QSGW with the vertex predicts that B4C (Cm) has a bandgap Eg (QSGW + vertex) of 4.16 eV and a minimum direct band gap from QSGW with vertex corrections of 4.49 eV. As measured, B4C (icosahedral, R-3m) has a band gap of 2.0 eV. As measured, B4C (rhombohedral, R-3m) has a band gap of 2.1 eV (298 K, listed as direct).

QSGW with the vertex predicts that Mg5Se4S (Immm) has a bandgap Eg (QSGW + vertex) of 3.77 eV and a minimum direct band gap from QSGW with vertex corrections of 3.79 eV.